| Formula | Space group | Case | Method | Remark | Result |
|---|---|---|---|---|---|
| IGZO | P2/m, #10 | complex formed by antisite gallium on the zinc sublattice and an oxygen self-interstitial, Ga and Zn ordered in rows, charge 0, spin 1/2, about C1 symmetry, nucleus: Ga with 5 O at 1.82 to 2.25 Å, 4.21 Å from the atom with the most spin | DD-PBE0 on HSE06 geometries | this charge is never the stable one; the isotropic part lacks core polarization | isotropic hf interaction constant a of ⁶⁹Ga 19.4 MHz; dipolar hyperfine coupling T(⁶⁹Ga) (A∥ = A_iso + 2T) 2.29 MHz |
| alpha-quartz silica | - | complex formed by the fluorine interstitial and the hydrogen interstitial, charge +1, spin 1/2, about C1 symmetry, nucleus: O with 2 Si at 1.69 to 1.81 Å, with the most spin | hybrid DFT (HSE06) | HSE06, which gave the structure, may spread the hole too far | ¹⁷O HFC principal value Aii (lowest in magnitude) 73.8 MHz; intermediate-magnitude principal value of the ¹⁷O hyperfine tensor 74.1 MHz; ¹⁷O HFC principal value Aii (greatest in magnitude) -303 MHz; core-polarisation term of the isotropic ¹⁷O HFCC 105 MHz |